First-principles data

1. Na6ZnGe2 in C2/m: DFT (r2SCAN) mean first-shell distance ⟨R⟩ for the Ge site 2.385 angstrom
2. Ge2OF5 in C2/m: DFT (PBEsol) mean first-shell distance ⟨R⟩ for the Ge site 1.997 angstrom